Simulation summary

crystal & space group & theory & result \\
\hline
monoclinic silver permanganate & P2_1/c & hybrid DFT (HSE06) & calculated band gap 1.44 eV \\
hexagonal K4Na2BiAs & P-6m2 & r2SCAN+rVV10 & electron mass (in the ab plane) 0.12 m_e; electron mass (along c) 0.16 m_e \\
RbKMgH4 & Cmcm & DFT (r2SCAN) & distance to the next valence band 0.00 eV \\
rhombohedral Tl2SrSnO6 & R3 & DFT (r2SCAN) & electron density of states mass 0.23 m_e; effective density of conduction states at 300 K 2.8e+18 per cm³; distance to the next conduction band 3.66 eV; hole mass 8.2 m_e; hole density of states mass 25 m_e; effective density of valence states at 300 K 3.1e+21 per cm³ \\
B2 TiCo & Pm-3m & DFT (r2SCAN) & states at the Fermi level per eV per atom of its element (Ti 3d) 0.78; states at the Fermi level per eV per atom of its element (Co 3d) 0.19 \\
monoclinic Zr3Ni2Rh2As4 & Pm & DFT (r2SCAN) & mean Bader basin volume (Zr) 13.7 Å³; mean Bader basin volume (Ni) 13.1 Å³; mean Bader basin volume (Rh) 18.5 Å³; mean Bader basin volume (As) 20.2 Å³ \\
tetragonal LiGdOSe & P4/nmm & DFT (r2SCAN) & electron mass (in the ab plane) 1.9 m_e; electron mass (along c) 0.94 m_e \\
cubic Cu6NiGeS8 & F-43m & r2SCAN + SOC & orbital moments (spins along a, Cu) 0.003 μB; orbital moments (spins along a, Ni) 0.061 μB \\
tetragonal Ba4Bi2N & I4/mmm & r2SCAN+rVV10 & interband ε2 (3 eV) 7.0; interband ε2 (5 eV) 6.5 \\
Sc3RhZn2 & Cmmm & DFT (r2SCAN) & elastic constant (C11) 166 GPa; elastic constant (C12) 40.9 GPa; elastic constant (C13) 78.5 GPa; elastic constant (C22) 181 GPa; elastic constant (C23) 80.7 GPa; elastic constant (C33) 143 GPa \\
Na5TlF6 & C2/m & DFT (r2SCAN) & electron density of states mass 0.79 m_e; effective density of conduction states at 300 K 1.8e+19 per cm³; distance to the next conduction band 1.56 eV; hole mass 7.7 m_e; hole density of states mass 8.4 m_e; effective density of valence states at 300 K 6.1e+20 per cm³ \\
K3CaHAs2O8 & C2/m & DFT (r2SCAN) & electron density of states mass 0.49 m_e; effective density of conduction states at 300 K 8.6e+18 per cm³; distance to the next conduction band 1.77 eV; hole mass 4.0 m_e; hole density of states mass 6.3 m_e; effective density of valence states at 300 K 4e+20 per cm³ \\